First-principles data

Compound, Space group, System, Method, Remark, Result
CuAlGeS4, I-4, -, r²SCAN, -, rms thermal displacement of S atoms parallel to c at 298 K 0.094 Å; r.m.s. amplitude of thermal vibration of S transverse to the c-axis at T = 298 K 0.093 Å
IrNbP, P-62m, -, r²SCAN, -, Ir NQCC (absolute value) 282 MHz; highest zero-field quadrupole resonance frequency of the Ir nuclei 142 MHz
HgBa2AsP, Cmc21, -, r2SCAN+rVV10, -, EFG Vzz (Hg) -17.3 ×10²¹ V/m²; asymmetry parameter of the electric field gradient at Hg 0.94; Hg NQCC (absolute value) 162 MHz; highest zero-field quadrupole resonance frequency of the Hg nuclei 92.0 MHz
Sc14HfIn, P4/mmm, -, r²SCAN, -, interstitial electron count per f.u. 0.67
RhFeTiGe, F-43m, -, r2SCAN with spin–orbit coupling, -, m_orb(Fe) for M ∥ c 0.027 μB; m_orb(Rh) for M ∥ c 0.012 μB; Fe orbital moment for magnetization along the a axis 0.029 μB
AmK2TeO6, Fm-3m, -, r²SCAN, -, average net Bader charge per K atom 0.84 e; average net Bader charge per Am atom 2.43 e; average net Bader charge per Te atom 3.44 e; average net Bader charge per O atom -1.26 e
Y3IrCu2Al3, P-62m, 193Ir Mössbauer spectrum, r²SCAN, -, Mössbauer quadrupole splitting of iridium -2.53 mm/s; EFG Vzz (Ir) -16.4 ×10²¹ V/m²; asymmetry parameter of the electric field gradient at Ir 0.00
Au2Ba3, P-3m1, Mössbauer hyperfine parameters of 197Au, r²SCAN, -, Mössbauer quadrupole splitting of gold -0.10 mm/s; EFG Vzz (Au) -0.97 ×10²¹ V/m²; asymmetry parameter of the electric field gradient at Au 0.00
ε-Ag2V4O11, C2/m, "C on O's site, site 4i at 0.32 0 0.36", r2SCAN with HSE06 band edges, further charges may be stable, (4+/3+) defect level above the top of the valence band 1.26 eV; (4+/3+) defect level below the bottom of the conduction band 0.64 eV
MnPdZn2, I4/mmm, -, r2SCAN with spin–orbit coupling, -, Mn orbital moment for magnetization along the a axis 0.011 μB; m_orb(Mn) for M ∥ c 0.011 μB
B-Ta2O5, -, Pd_Ta center, r2SCAN with HSE06 band edges, -, "spectral width of the emission at T = 300 K (h⁺ capture, initial q = -2) 0.65 eV"
CeCoOs, Imma, 189Os Mössbauer spectrum, r²SCAN, -, e²qQ for Os -17.05 mm/s; EFG Vzz (Os) -23.9 ×10²¹ V/m²; asymmetry parameter of the electric field gradient at Os 0.40
PdRhMg2, Fm-3m, "V_Pd (q = 0) center, Pd-rich regime", r²SCAN, ends as Rh on Pd's site beside a vacancy of Rh, formation energy 1.60 eV
ML ZrSe2 contacted by Au(110), -, -, r2SCAN+rVV10, -, VL shift on addition of the two-dimensional layer 0.032 eV
RuNi, Pmmn, -, r²SCAN, -, mean Ni spin magnetic moment including the spin polarization it induces 0.37 μB
CsCaCO3F, P-62m, temperature: 300 K, r²SCAN, -, LTC along the c-axis 2.6 W m⁻¹ K⁻¹
cubic ZrN, -, isolated Cu solute atom, r²SCAN, it replaces Zr, volume change of the host lattice -1.2 Å³ per solute atom
Fm-3m SrO(100) on P-43m Cu3TaSe4(100), -, -, r2SCAN+rVV10, -, interfacial work of separation 0.74 J m-2; dipole-induced potential shift at the interface -1.68 eV
"a-Se-Te-Ge (31 at.% Te and 7 at.% Ge, balance Se)", -, -, r2SCAN with HSE06's shift, -, theoretical band gap energy by the Tauc method 1.153 eV; n at 1550 nm 3.065
α-BeO, -, -, r²SCAN, signs depend on the cell's orientation, second-order nonlinear coefficient d33 -0.22 pm/V; second-order nonlinear coefficient d31 -0.14 pm/V
Ga2Th, P6/mmm, -, HSE06 with spin–orbit coupling, -, intrinsic carrier concentration ni at T = 300 K 4.4e+20 per cm³; intrinsic carrier concentration ni at T = 600 K 4.8e+20 per cm³; intrinsic carrier concentration ni at T = 900 K 5.4e+20 per cm³
Ga9Pd2Ho3, Immm, -, r²SCAN, -, AU 0.69
P3121 BiPO4(10-10)/Fm-3m ZrO2(111) heterostructure, -, -, r2SCAN+rVV10 with HSE06 band edges, -, valence band discontinuity ΔEv (positive if higher in BiPO4) -0.33 eV; conduction band discontinuity ΔEc (positive if higher in BiPO4) -0.41 eV
AlIn2PdIr2Zr3, Amm2, Mössbauer hyperfine parameters of 193Ir, r²SCAN, -, Mössbauer quadrupole splitting of iridium 6.55 mm/s; EFG Vzz (Ir) 41.7 ×10²¹ V/m²; asymmetry parameter of the electric field gradient at Ir 0.34